Simulation summary

tetragonal Be₅Te₃Se₂ [#119], Co_Be, site 4e at 0 0 0.2, in the growth that favours it most
functional: r2SCAN with HSE06 band edges
remark: further charges may be stable
formation energy with Fermi level in mid gap: 0.51 eV

monoclinic HfZrO₄ [#7], C_O–La_Zr pair, an ordered alloy
functional: PBE0
remark: the host may rearrange around C_O–La_Zr(+3); the host may rearrange around C_O(+4)
binding energy (positive if they attract) (C_O(+4) + La_Zr(-1) → C_O–La_Zr(+3)): 0.98 eV